DFT-LDA gives Sr4Sb2O [I4mm] (remark: doubtful) a m_h* (harmonic average over directions) of 0.267 m₀.
DFT (PBEsol) predicts that SrAlGeH [P3m1] ((10-10)-plane biaxial strain: +1%) has a m_h* (harmonic average over directions) of 0.839 m₀, an E_strain of 1.137 meV atom⁻¹ and a direction-averaged in-plane stress σ_ip (positive for tension) of 1.018 GPa.
HSE06 hybrid DFT gives AgBC4N4 (silver tetracyanoborate) [P-43m] (remark: doubtful) a m_h* (harmonic average over directions) of 5.068 m₀.
HSE06 hybrid DFT predicts that C8H32B6CrO2 [P2_1/c] (at p = 3 GPa) (remark: not the ground state; doubtful: the run may have ended in a false, metastable or unconverged electronic or spin state) has a m_h* (harmonic average over directions) of 8.778 m₀ and a maximum site-projected spin moment of 1.601 Bohr magnetons.
r2SCAN meta-GGA gives YInHf2O7 [Imma] (remark: doubtful: two programs disagree under PBEsol) a m_h* (harmonic average over directions) of 1.238 m₀.
DFT (PBEsol) gives LuScH4F2 [I4/mmm] (at the lattice parameters of LuAlH4F2) a m_h* (harmonic average over directions) of 0.510 m₀.
LMBJ predicts that SrSnO3 (strontium stannate) [Imma] (+2% biaxial strain parallel to (100), zero out-of-plane strain) (remark: doubtful) has a m_h* (harmonic average over directions) of 1.944 m₀.
r²SCAN+D3(BJ) predicts that CH8N4O4S [P-1] (at 2 GPa) (remark: doubtful) has a m_h* (harmonic average over directions) of 4.912 m₀.
DFT (PBEsol) predicts that Ca2PtO4 [Cmmm] (at p = 6 GPa) (remark: doubtful) has a m_h* (harmonic average over directions) of 1.598 m₀.
r2SCAN meta-GGA predicts that LaAlP2O6 [R-3m] (remark: doubtful) has a m_h* (harmonic average over directions) of 1.998 m₀.
r2SCAN meta-GGA predicts that Ga4Se3S [P6_3mc] (uniaxial [1-100] strain of +1.2%) has a m_h* (harmonic average over directions) of 0.353 m₀.
DFT-LDA gives C4Cl6 [C2/m] (remark: doubtful: it relaxed to a cell whose proportions differ from the given one's by over 8%) a m_h* (harmonic average over directions) of 1.587 m₀.
SOGGA gives Zr4N4BrClI2 [Ama2] a m_h* (harmonic average over directions) of 0.445 m₀.
r2SCAN meta-GGA gives C8H6Te2 [P2_1/c] (at p = 1 GPa) a m_h* (harmonic average over directions) of 1.013 m₀.
Experiment gives unstrained ZnTe (F-43m) a hole mass of 0.68 m_e. TASK gives ZnTe [P6422] (-2% biaxial strain in the (10-10) plane) a m_h* (harmonic average over directions) of 0.250 m₀.
DFT (PBEsol) gives C8O4Te2 [Pnnm] a m_h* (harmonic average over directions) of 0.604 m₀.